Ag₆InSb (Pmm2, no. 25); r²SCAN; unscreened plasma energy of free electrons: 5.72 eV; least unscreened plasma energy over polarisations: 5.16 eV; lowest plasmon: 10.00 eV; plasmonic quality −ε1/ε2 at 633 nm: 0.60; sunlight absorbed by an opaque piece: 31 %; daylight through a 10 nm film: 22 %
Cr₂ZrSbO₈ (Cmmm, no. 65); r²SCAN+U; unscreened plasma energy of free electrons: 1.30 eV; least unscreened plasma energy over polarisations: 1.00 eV; lowest plasmon: 0.82 eV; width of clear window above plasmon: 3.17 eV; sunlight absorbed by an opaque piece: 85 %; daylight through a 10 nm film: 94 %
AgGa₂Al₉ (P4/mmm, no. 123); r²SCAN; unscreened plasma energy of free electrons: 9.62 eV; least unscreened plasma energy over polarisations: 8.55 eV; lowest plasmon: 15.07 eV; plasmonic quality −ε1/ε2 at 633 nm: 3.0; sunlight absorbed by an opaque piece: 8 %; daylight through a 10 nm film: 10 %
YTiFe₄ (F-43m, no. 216); r²SCAN; unscreened plasma energy of free electrons: 3.17 eV; lowest plasmon: 9.22 eV; plasmonic quality −ε1/ε2 at 633 nm: 0.32; sunlight absorbed by an opaque piece: 39 %; daylight through a 10 nm film: 21 %; mean interband ε2 from 800 to 2500 nm: 40
RhPt₂Zn₄ (I4/mmm, no. 139); r²SCAN; unscreened plasma energy of free electrons: 5.45 eV; least unscreened plasma energy over polarisations: 4.40 eV; lowest plasmon: 12.35 eV; plasmonic quality −ε1/ε2 at 633 nm: 0.18; sunlight absorbed by an opaque piece: 39 %; daylight through a 10 nm film: 25 %
Rh₁₂Si₅ (I4/m, no. 87); r²SCAN; unscreened plasma energy of free electrons: 2.88 eV; least unscreened plasma energy over polarisations: 2.22 eV; lowest plasmon: 18.81 eV; plasmonic quality −ε1/ε2 at 633 nm: 0.30; sunlight absorbed by an opaque piece: 36 %; daylight through a 10 nm film: 22 %
Pt3Sb (Cmmm); r²SCAN; unscreened plasma energy of free electrons: 4.15 eV; least unscreened plasma energy over polarisations: 4.00 eV; lowest plasmon: 15.10 eV; sunlight absorbed by an opaque piece: 42 %; daylight through a 10 nm film: 12 %; width of hyperbolic range: 0.00 eV
DyPdTl (P-62m, no. 189); r²SCAN; unscreened plasma energy of free electrons: 3.63 eV; least unscreened plasma energy over polarisations: 2.77 eV; lowest plasmon: 11.45 eV; sunlight absorbed by an opaque piece: 44 %; daylight through a 10 nm film: 24 %; width of hyperbolic range: 0.00 eV
Au₂MnAl (Fm-3m, no. 225); r²SCAN; unscreened plasma energy of free electrons: 7.72 eV; plasmonic quality −ε1/ε2 at 633 nm: 0.72; sunlight absorbed by an opaque piece: 29 %; daylight through a 10 nm film: 37 %; mean interband ε2 from 800 to 2500 nm: 19
Mg8Ir2In (C2/m); r²SCAN; unscreened plasma energy of free electrons: 4.32 eV; least unscreened plasma energy over polarisations: 3.74 eV; lowest plasmon: 10.88 eV; plasmonic quality −ε1/ε2 at 633 nm: 0.71; sunlight absorbed by an opaque piece: 31 %; daylight through a 10 nm film: 24 %
SrLaAgSi3 (Fmmm); r²SCAN; unscreened plasma energy of free electrons: 2.54 eV; least unscreened plasma energy over polarisations: 1.96 eV; lowest plasmon: 13.09 eV; sunlight absorbed by an opaque piece: 56 %; daylight through a 10 nm film: 27 %; width of hyperbolic range: 0.00 eV
hcp Al (P63/mmc); r²SCAN; unscreened plasma energy of free electrons: 12.74 eV; least unscreened plasma energy over polarisations: 12.42 eV; lowest plasmon: 16.06 eV; plasmonic quality −ε1/ε2 at 633 nm: 3.4; sunlight absorbed by an opaque piece: 7 %; daylight through a 10 nm film: 8 %; vs experiment: Al (Fm-3m): plasma energy 14.8 eV
Ba₂PdPt₄In₃ (P-4m2, no. 115); r²SCAN; unscreened plasma energy of free electrons: 3.73 eV; least unscreened plasma energy over polarisations: 2.27 eV; lowest plasmon: 10.24 eV; plasmonic quality −ε1/ε2 at 633 nm: 0.32; sunlight absorbed by an opaque piece: 40 %; daylight through a 10 nm film: 35 %
Sc₃Cu₃Ga₈ (Immm, no. 71); r²SCAN; unscreened plasma energy of free electrons: 2.93 eV; least unscreened plasma energy over polarisations: 2.69 eV; lowest plasmon: 14.76 eV; sunlight absorbed by an opaque piece: 41 %; daylight through a 10 nm film: 15 %; width of hyperbolic range: 0.00 eV
Zr2Co3Pt (R-3m); r²SCAN; unscreened plasma energy of free electrons: 3.05 eV; lowest plasmon: 15.42 eV; plasmonic quality −ε1/ε2 at 633 nm: 0.11; sunlight absorbed by an opaque piece: 38 %; daylight through a 10 nm film: 18 %; width of hyperbolic range: 0.00 eV
Ag₃IrBr₈ (R-3m, no. 166); r²SCAN+rVV10; unscreened plasma energy of free electrons: 1.86 eV; least unscreened plasma energy over polarisations: 1.71 eV; lowest plasmon: 17.85 eV; sunlight absorbed by an opaque piece: 82 %; daylight through a 10 nm film: 85 %; width of hyperbolic range: 0.00 eV